We ran r2SCAN on tetragonal N1 Nb1 Zr1(110) (P4/nmm) (9.3-Å-thick slab) and found that its workfunction is 3.7 eV.

We ran HSEsol on eta-AuSn4(010) (Ccce) (17.6-Å-thick slab) and found that its workfunction is 4.2 eV.

We ran HSE12s on the neutral Se vacancy in a sheet of ordered HfS1.6Se0.4 (cell size N_atoms = 30) (remark: doubtful) and found that its workfunction is 4.8 eV.

We ran PBEsol on orthorhombic Al1 Ca1 Pt1(010) (Pbcm) (7.5-Å-thick slab) and found that its workfunction is 3.4 eV.

When orthorhombic Pd2 Se2 Y7(010) (Imm2) (7.6-Å-thick slab) is calculated with r2SCAN, the workfunction is 3.6 eV.

When trigonal Co6 Ni1 Pd1(11-20) (P3m1) (3.8-Å-thick slab) is calculated with r²SCAN+rVV10, the workfunction is 4.5 eV.

When a 2D slab of monoclinic Bi1 Se4 Te1 (P2/m) (layer count 4) is calculated with optB86b-vdW, the workfunction is 5.8 eV.

We ran PBEsol on tetragonal Ga2 Pt7 Sn1(100) (I4/mmm) (8.1-Å-thick slab) and found that its workfunction is 5.0 eV.

When the (111) surface of AuCu3-type YTl3 (Pm-3m) (5.4 Å film) is calculated with HSE06, the workfunction is 3.5 eV.

When orthorhombic Pd5 Rh1(010) (Cmmm) (5.8-Å-thick slab) is calculated with r2SCAN, the workfunction is 5.1 eV.

When a film with its surfaces parallel to the (001) planes of Cu3 Ni1 (approximately 13 Å in thickness, {10-10}-oriented in the parent hexagonal frame, silver in place of the outermost copper) is calculated with PBEsol, the workfunction is 4.7 eV.

We ran OFR2 on monoclinic Cu2 O5 Y2(100) (C2/m) (22.9-Å-thick slab) and found that its workfunction is 4.7 eV.